Simulation summary

r2SCAN+SOC run on ZrMnPt (space group P4/nmm) (remark: not the ground state) finished: net moment = 1.52 μB/atom